Calculated properties

zinc-blende GaAs (F-43m), vacancy–Sn complex (V(As)–Sn(Ga)), charge +1, spin 1/2, about Cs symmetry, nucleus: As with 3 Ga at 2.44 to 2.46 Å and 1 Sn at 2.73 Å, 5.99 Å from the atom with the most spin | HSE06 (remark: this charge is never the stable one; the isotropic part lacks core polarization; in a test radical the isotropic part was over 25% off the all-electron value) | ⁷⁵As isotropic hyperfine coupling constant a_iso 258 MHz | b(⁷⁵As) (anisotropic hf term, A∥ = a + 2b) 24.7 MHz